Calculated properties

SnMgTe2 in P3m1
functional: rVV10
GH: 9.66 GPa
polycrystalline Young's modulus (Hill): 25.83 GPa
elastic modulus C11: 43.66 GPa
elastic modulus C12: 22.45 GPa
elastic modulus C13: 15.72 GPa
elastic modulus C33: 42.69 GPa

PbCd4S3Se2 in C2/m
functional: PET-MAD-S 1.6 (machine-learned potential)
GH: 30.35 GPa
polycrystalline Young's modulus (Hill): 78.94 GPa
ν_VRH: 0.300
longitudinal sound speed in the polycrystalline material: 3.978 km/s
vt (polycrystal): 2.125 km/s
Debye temperature from elastic constants: 250.3 K

La4BiAsSb2 in P2/m
functional: PET-OMAD-S (machine-learned potential)
GH: 15.38 GPa
polycrystalline Young's modulus (Hill): 41.90 GPa
ν_VRH: 0.362
longitudinal sound speed in the polycrystalline material: 3.246 km/s
vt (polycrystal): 1.510 km/s
Debye temperature from elastic constants: 157.3 K

MgSnPAs in Cc
functional: PET-OMat-S (machine-learned potential)
GH: 25.95 GPa
polycrystalline Young's modulus (Hill): 66.36 GPa
highest phonon frequency at q = 0 for the cell used in the calculation: 336.4 cm-1
ν_VRH: 0.279
longitudinal sound speed in the polycrystalline material: 4.702 km/s
vt (polycrystal): 2.605 km/s

InGa3P3Sb in Pm
functional: BEEF-vdW
GH: 35.51 GPa
polycrystalline Young's modulus (Hill): 88.43 GPa
ν_VRH: 0.245
empirically predicted hardness HV: 5.362 GPa
longitudinal sound speed in the polycrystalline material: 4.824 km/s
vt (polycrystal): 2.803 km/s

CaAuAs in P6_3mc
functional: PET-MAD-S 1.6 (machine-learned potential)
remark: doubtful
GH: 30.03 GPa
polycrystalline Young's modulus (Hill): 77.48 GPa
elastic modulus C11: 135.8 GPa
elastic modulus C12: 66.58 GPa
elastic modulus C13: 26.90 GPa
elastic modulus C33: 78.60 GPa

TaWMo3 in I4mm
functional: EAM (force field)
GH: 114.4 GPa
polycrystalline Young's modulus (Hill): 299.9 GPa
elastic modulus C11: 414.6 GPa
elastic modulus C12: 188.8 GPa
elastic modulus C13: 188.5 GPa
elastic modulus C33: 416.5 GPa

Zn7Se4S2Te in Cm
functional: PET-OMAD-S (machine-learned potential)
GH: 28.67 GPa
polycrystalline Young's modulus (Hill): 74.67 GPa
highest phonon frequency at q = 0 for the cell used in the calculation: 318.9 cm-1
mixing enthalpy with respect to Imm2 Zn7Se6Te and Imm2 Zn7S6Te: 2.716 meV per atom
ν_VRH: 0.302
longitudinal sound speed in the polycrystalline material: 4.422 km/s

MgPd3Ag2 in P-3m1
functional: PET-OMat-S (machine-learned potential)
GH: 30.46 GPa
polycrystalline Young's modulus (Hill): 84.01 GPa
elastic modulus C11: 190.7 GPa
elastic modulus C12: 90.76 GPa
elastic modulus C13: 64.51 GPa
elastic modulus C33: 219.1 GPa

Y2ScInN4 in P4/mmm
functional: LDA
GH: 131.5 GPa
polycrystalline Young's modulus (Hill): 321.3 GPa
elastic modulus C11: 373.3 GPa
elastic modulus C12: 103.5 GPa
elastic modulus C13: 100.5 GPa
elastic modulus C33: 374.1 GPa

Hf4C2SbTe in P-6m2
functional: PBEsol
GH: 83.73 GPa
polycrystalline Young's modulus (Hill): 213.1 GPa
elastic modulus C11: 232.7 GPa
elastic modulus C12: 119.1 GPa
elastic modulus C13: 105.6 GPa
elastic modulus C33: 283.8 GPa

Ta6V2CrCo3 in Immm
functional: MACE-MPA-0 (machine-learned potential)
GH: 68.58 GPa
polycrystalline Young's modulus (Hill): 186.6 GPa
highest phonon frequency at q = 0 for the cell used in the calculation: 224.7 cm-1
mixing enthalpy with respect to Fm-3m Ta2CrCo and Fm-3m Ta2VCo: 3.611 meV per atom
ν_VRH: 0.360
longitudinal sound speed in the polycrystalline material: 4.873 km/s

Cs2AgF5 in P4/mmm
functional: PET-MAD-S 1.6 (machine-learned potential)
GH: 8.83 GPa
polycrystalline Young's modulus (Hill): 23.01 GPa
elastic modulus C11: 30.00 GPa
elastic modulus C12: 6.38 GPa
elastic modulus C13: 17.45 GPa
elastic modulus C33: 43.64 GPa

MgTiTeO6 in P312
functional: r²SCAN
GH: 67.25 GPa
polycrystalline Young's modulus (Hill): 172.1 GPa
elastic modulus C11: 290.4 GPa
elastic modulus C12: 132.2 GPa
elastic modulus C13: 60.27 GPa

ScPtAs in F-43m
functional: r²SCAN
GH: 49.76 GPa
polycrystalline Young's modulus (Hill): 132.3 GPa
elastic modulus C11: 176.9 GPa
elastic modulus C12: 105.9 GPa
elastic modulus C44: 62.38 GPa
ν_VRH: 0.330

AgAuN4Te2 in P-1
functional: rVV10
GH: 3.56 GPa
polycrystalline Young's modulus (Hill): 9.53 GPa
highest phonon frequency at q = 0 for the cell used in the calculation: 2291 cm-1
ν_VRH: 0.337

KLaSSe in R3m
functional: PET-OMat-S (machine-learned potential)
GH: 20.10 GPa
polycrystalline Young's modulus (Hill): 50.31 GPa
elastic modulus C11: 70.88 GPa
elastic modulus C12: 21.83 GPa
elastic modulus C13: 18.83 GPa
elastic modulus C33: 48.57 GPa

TaZrWMo in F-43m
functional: PET-OMAD-S (machine-learned potential)
GH: 34.13 GPa
polycrystalline Young's modulus (Hill): 96.36 GPa
elastic modulus C11: 239.6 GPa
elastic modulus C12: 152.8 GPa
elastic modulus C44: 29.05 GPa
ν_VRH: 0.412

PtAl5 in P-3m1
functional: PET-OMat-S (machine-learned potential)
GH: 20.23 GPa
polycrystalline Young's modulus (Hill): 56.52 GPa
elastic modulus C11: 102.7 GPa
elastic modulus C12: 73.49 GPa
elastic modulus C13: 83.91 GPa
elastic modulus C33: 166.9 GPa

CdGePBi in I212121
functional: PET-OMat-S+D3(BJ) (machine-learned potential)
GH: 15.98 GPa
polycrystalline Young's modulus (Hill): 43.10 GPa
ν_VRH: 0.349
longitudinal sound speed in the polycrystalline material: 3.288 km/s
vt (polycrystal): 1.584 km/s
Debye temperature from elastic constants: 175.2 K

Ir2CuNi in I-4m2
functional: PET-OMat-S (machine-learned potential)
GH: 97.53 GPa
polycrystalline Young's modulus (Hill): 257.8 GPa
elastic modulus C11: 314.0 GPa
elastic modulus C12: 198.4 GPa
elastic modulus C13: 196.3 GPa
elastic modulus C33: 363.2 GPa

Ca2NiP in Amm2
functional: SevenNet-0 (machine-learned potential)
GH: 23.64 GPa
polycrystalline Young's modulus (Hill): 61.79 GPa
ν_VRH: 0.307
longitudinal sound speed in the polycrystalline material: 5.088 km/s
vt (polycrystal): 2.686 km/s
Debye temperature from elastic constants: 321.4 K

Zr2AgAl in P4/mmm
functional: EAM (force field)
GH: 20.66 GPa
polycrystalline Young's modulus (Hill): 57.89 GPa
elastic modulus C11: 152.9 GPa
elastic modulus C12: 66.63 GPa
elastic modulus C13: 87.98 GPa
elastic modulus C33: 101.2 GPa

KNaMg2As2 in P4mm
functional: PET-OMAD-S (machine-learned potential)
GH: 16.74 GPa
polycrystalline Young's modulus (Hill): 42.24 GPa
elastic modulus C11: 66.97 GPa
elastic modulus C12: 8.63 GPa
elastic modulus C13: 17.94 GPa
elastic modulus C33: 44.81 GPa

ScMn5 in F-43m
functional: PET-OMat-S (machine-learned potential)
remark: not the ground state
GH: 47.13 GPa
polycrystalline Young's modulus (Hill): 126.5 GPa
elastic modulus C11: 199.8 GPa
elastic modulus C12: 101.0 GPa
elastic modulus C44: 45.69 GPa
ν_VRH: 0.343

Ag2LuBiTe4 in P2/m
functional: PBEsol
GH: 20.24 GPa
polycrystalline Young's modulus (Hill): 54.50 GPa
highest phonon frequency at q = 0 for the cell used in the calculation: 128.5 cm-1
ν_VRH: 0.346
longitudinal sound speed in the polycrystalline material: 3.210 km/s
vt (polycrystal): 1.557 km/s

YRuGe3 in I4mm
functional: PET-MAD-S 1.6 (machine-learned potential)
GH: 31.74 GPa
polycrystalline Young's modulus (Hill): 86.13 GPa
elastic modulus C11: 123.6 GPa
elastic modulus C12: 93.53 GPa
elastic modulus C13: 71.73 GPa
elastic modulus C33: 186.2 GPa

Al3P2N in P-4m2
functional: PET-MAD-S 1.6 (machine-learned potential)
GH: 66.62 GPa
polycrystalline Young's modulus (Hill): 167.2 GPa
elastic modulus C11: 209.5 GPa
elastic modulus C12: 57.77 GPa
elastic modulus C13: 84.55 GPa
elastic modulus C33: 153.8 GPa

Sr4SnSe5 in R-3m
functional: PET-MAD-S 1.6 (machine-learned potential)
GH: 29.73 GPa
polycrystalline Young's modulus (Hill): 73.23 GPa
elastic modulus C11: 81.91 GPa
elastic modulus C12: 22.84 GPa
elastic modulus C13: 30.83 GPa
elastic modulus C33: 76.74 GPa

InGa4As5 in I-4m2
functional: PET-OMat-S+D3(BJ) (machine-learned potential)
GH: 33.72 GPa
polycrystalline Young's modulus (Hill): 86.15 GPa
elastic modulus C11: 115.6 GPa
elastic modulus C12: 28.02 GPa
elastic modulus C13: 49.59 GPa
elastic modulus C33: 94.90 GPa

SrV2PdO8 in P-3
functional: PET-MAD-S 1.6 (machine-learned potential)
GH: 30.22 GPa
polycrystalline Young's modulus (Hill): 72.81 GPa
elastic modulus C11: 64.64 GPa
elastic modulus C12: 11.81 GPa
elastic modulus C13: 36.21 GPa
elastic modulus C33: 98.88 GPa

MgCdHgTe3 in Imm2
functional: PET-MAD-S 1.6 (machine-learned potential)
GH: 10.31 GPa
polycrystalline Young's modulus (Hill): 28.34 GPa
ν_VRH: 0.374
longitudinal sound speed in the polycrystalline material: 2.987 km/s
vt (polycrystal): 1.342 km/s
Debye temperature from elastic constants: 138.0 K